formula; symmetry; case; functional; remark; result
rock-salt RbH; Fm-3m; neutral H vacancy, 32-atom cell; GGA-PBEsol; -; "M_tot per cell 1 μ_B; highest spin magnetic moment among all atomic sites 0.014 μ_B"
WMoS2Se2; P-6m2; Sb substituting for W, 1 in 4; PBE+D3(BJ); doubtful; "M_tot per cell 0.164 μ_B; highest spin magnetic moment among all atomic sites 0.030 μ_B"
trigonal Li2 Mg2 O5 Sr2; P-3m1, no. 164; neutral Sr vacancy (V_Sr), periodic cell with 33 atoms; r²SCAN; -; "M_tot per cell 2 μ_B; highest spin magnetic moment among all atomic sites 0.229 μ_B"
hexagonal GaN; -; substitutional Fe on the Ga site (Fe_Ga), 1 out of 24; r2SCAN+rVV10; -; "M_tot per cell 5 μ_B; highest spin magnetic moment among all atomic sites 3.605 μ_B"
orthorhombic Cd1 Ga1 In1 O4; Imma, no. 74; neutral In vacancy (V_In), periodic cell with 28 atoms; GGA-PBE; -; "M_tot per cell 3 μ_B; highest spin magnetic moment among all atomic sites 0.362 μ_B"
orthorhombic Mg1 N2 Ti1; Pnma, no. 62; substitutional vanadium on the Ti site, 12.5% V doping; DFT-LDA; doubtful: the moment doesn't fit the electron count, so bands are partly filled on this k-mesh; "M_tot per cell 0.767 μ_B; highest spin magnetic moment among all atomic sites 0.609 μ_B"
trigonal ordered MoS0.5Te1.5; P-3m1, no. 164; substitutional Nb on the Mo site (Nb_Mo) (next to 6 Te), 1 out of 12; rev-vdW-DF2; doubtful; "M_tot per cell 0.183 μ_B; highest spin magnetic moment among all atomic sites 0.031 μ_B"
tetragonal Ba3 O5 Ti1; I4/mcm, no. 140; neutral Ba vacancy (V_Ba) (10-fold site), periodic cell with 36 atoms; LDA+U; -; "M_tot per cell 2 μ_B; highest spin magnetic moment among all atomic sites 0.430 μ_B"
monoclinic ordered Si0.5Ge2.5N4; Pm, no. 6; substitutional Bi on the Ge site (Bi_Ge) (site 5 of 5), 1 out of 10; r²SCAN; doubtful: the moment doesn't fit the electron count, so bands are partly filled on this k-mesh; "M_tot per cell 0.551 μ_B; highest spin magnetic moment among all atomic sites 0.102 μ_B"
tetragonal ordered In0.5Al0.5N; I-42d, no. 122; substitutional Pb on the In site (Pb_In), 1 out of 8; DFT-LDA; doubtful; "M_tot per cell 0.362 μ_B; highest spin magnetic moment among all atomic sites 0.050 μ_B"
HgZnS2; P63mc; Au substituting for Hg, 1 in 8; GGA-PBEsol; doubtful: the moment doesn't fit the electron count, so bands are partly filled on this k-mesh; "M_tot per cell 0.555 μ_B; highest spin magnetic moment among all atomic sites 0.113 μ_B"
trigonal Br1 Cd2 Cl1 H2 O2; P3m1, no. 156; substitutional S on the Br site (S_Br), 11.1% S doping; GGA-PBEsol; -; "M_tot per cell 1 μ_B; highest spin magnetic moment among all atomic sites 0.403 μ_B"
zincblende SnC; F-43m, no. 216; substitutional B on the Sn site (B_Sn), 12.5% B doping; GGA-PBE; doubtful; "M_tot per cell 0.106 μ_B; highest spin magnetic moment among all atomic sites 0.005 μ_B"
tetragonal Cl1 Cs1 H1 K1; P4mm, no. 99; neutral Cs vacancy (V_Cs), periodic cell with 32 atoms; GGA-PBEsol; -; "M_tot per cell 1 μ_B; highest spin magnetic moment among all atomic sites 0.128 μ_B"
wurtzite ZnS; P63mc, no. 186; neutral Zn vacancy (V_Zn), periodic cell with 36 atoms; GGA-PBE; -; "M_tot per cell 0.000 μ_B; highest spin magnetic moment among all atomic sites 0.000 μ_B"
monoclinic Ge1 Si11; C2, no. 5; neutral interstitial H atom (H_i), periodic cell with 36 atoms; r²SCAN; doubtful; "M_tot per cell 0.047 μ_B; highest spin magnetic moment among all atomic sites 0.007 μ_B"
orthorhombic ordered Sn0.25Ge0.25Si0.5O2; Cmmm, no. 65; neutral Si vacancy (V_Si), periodic cell with 24 atoms; GGA-PBEsol; -; "M_tot per cell 3.957 μ_B; highest spin magnetic moment among all atomic sites 0.507 μ_B"
trigonal Ba1 C1 Cd2 Te1; P3m1, no. 156; substitutional I on the Te site (I_Te), 1 out of 6; PBE+D3(BJ); doubtful; "M_tot per cell 0.468 μ_B; highest spin magnetic moment among all atomic sites 0.019 μ_B"
Ga3AlN4; P3m1; neutral Al vacancy, 32-atom cell; GGA-PBE; doubtful: the moment doesn't fit the electron count, so bands are partly filled on this k-mesh; "M_tot per cell 1.932 μ_B; highest spin magnetic moment among all atomic sites 0.420 μ_B"
triclinic ordered Hf0.75Zr0.25O2; P1, no. 1; neutral Hf vacancy (V_Hf) (site 1 of 3), periodic cell with 24 atoms; LAK; -; "M_tot per cell 4 μ_B; highest spin magnetic moment among all atomic sites 0.709 μ_B"
rhombohedral C1 Ca2 O6 Si1; R32, no. 155; substitutional Lu on the Ca site (Lu_Ca), 1 out of 8; r²SCAN; doubtful; "M_tot per cell 0.109 μ_B; highest spin magnetic moment among all atomic sites 0.002 μ_B"
monoclinic Mn1 Mo1 O4; P2/c, no. 13; substitutional Ta on the Mo site (Ta_Mo), 1 out of 4; PBE+U; "not the ground state; doubtful"; M_tot per cell 15 μ_B
pyrargyrite (Ag3SbS3); R3c; Sn substituting for Sb, 1 in 6; r2SCAN+D3(BJ)-ATM; doubtful; "M_tot per cell 0.430 μ_B; highest spin magnetic moment among all atomic sites 0.051 μ_B"
cubic Al1 Fe3; Fm-3m, no. 225; substitutional Zn on the Al site (Zn_Al), 1 out of 8; WC; -; "M_tot per cell 46.1 μ_B; highest spin magnetic moment among all atomic sites 2.306 μ_B"
monoclinic Ge2 O6 Sn1; C2/c, no. 15; substitutional Bi on the Sn site (Bi_Sn), 1 out of 4; revPBE+D3; -; "M_tot per cell 1 μ_B; highest spin magnetic moment among all atomic sites 0.194 μ_B"
rutile GeO2; -; substitutional Bi on the Ge site (Bi_Ge), 1 out of 8; r2SCAN+rVV10; doubtful; "M_tot per cell 0.250 μ_B; highest spin magnetic moment among all atomic sites 0.061 μ_B"
rhombohedral Ag1 Cr1 Se2; R3m, no. 160; substitutional Pb on the Ag site (Pb_Ag), biaxial ε∥ = +1% on (0001), doping level 1/7; GGA-PBE; -; "M_tot per cell 22 μ_B; highest spin magnetic moment among all atomic sites 3.017 μ_B"
Na2AgCuO4; P-1; N substituting for O (site 2 of 2), 1 in 12; SCAN; -; "M_tot per cell 1 μ_B; highest spin magnetic moment among all atomic sites 0.657 μ_B"
trigonal Mn1 Se1; P-3m1, no. 164; neutral Se vacancy (V_Se), periodic cell with 36 atoms; revTPSS; -; "M_tot per cell 0.000 μ_B; highest spin magnetic moment among all atomic sites 4.083 μ_B"
wurtzite InAs; P63mc; neutral As-on-In antisite, 36-atom cell; HSE; -; "M_tot per cell 0.000 μ_B; highest spin magnetic moment among all atomic sites 0.000 μ_B"
willemite-II Si3N4; I-43d; Bi substituting for Si, 1 in 12; r2SCAN+D3(BJ); -; "M_tot per cell 1 μ_B; highest spin magnetic moment among all atomic sites 0.153 μ_B"
rhombohedral ordered ZnSn0.5Ge0.5O3; R3, no. 146; neutral Zn-on-Sn antisite defect (Zn_Sn), periodic cell with 40 atoms; PBE+D3; -; "M_tot per cell 1.999 μ_B; highest spin magnetic moment among all atomic sites 0.218 μ_B"